First-principles data

Q: What does LDA give for gallium-site tin in L12 Fe3Ga (1/8 substitution)?
A: The electronic density of states near the Fermi level (within about 0.4 eV) is 0.803 states/eV per atom, the spin polarization P close to the Fermi level is -27.59 %, the total spin magnetic moment of the cell is 54.48 μB and the largest local magnetic moment (spin contribution) is 2.285 μB.

Task: estimate the r2SCAN result for sulfur-site phosphorus (site 4 of 4) in Zr2CoS4 (space group No. 8) (with 12.5% phosphorus).
Answer: electronic density of states near the Fermi level (within about 0.4 eV) 0.237 states/eV per atom, spin polarization P close to the Fermi level -56.99 %, total spin magnetic moment of the cell 3.022 μB and largest local magnetic moment (spin contribution) 1.698 μB

Q: What does r2SCAN give for MnFe2B (space group I-4)?
A: The electronic density of states near the Fermi level (within about 0.4 eV) is 0.638 states/eV per atom, the spin polarization P close to the Fermi level is -17.73 % and the largest local magnetic moment (spin contribution) is 2.712 μB.

Task: estimate the WC result for Sc2LiAlGa (space group No. 26).
Answer: electronic density of states near the Fermi level (within about 0.4 eV) 0.761 states/eV per atom

Task: estimate the r2SCAN result for a neutral ytterbium vacancy in anti-Th3P4-type Yb4As3 (28-atom supercell).
Answer: electronic density of states near the Fermi level (within about 0.4 eV) 0.658 states/eV per atom

Q: What does BLYP give for a sheet of W2ReMoS6Se2?
A: The electronic density of states near the Fermi level (within about 0.4 eV) is 0.318 states/eV per atom.

Task: estimate the rMGGAC result for La3AuAl3Si2 (space group No. 189).
Answer: electronic density of states near the Fermi level (within about 0.4 eV) 0.416 states/eV per atom

Q: What does HSE06 give for As substituting for Sb in Y2SbTe (space group P4/mmm) (1 in 8) (remark: doubtful)?
A: The electronic density of states near the Fermi level (within about 0.4 eV) is 0.301 states/eV per atom.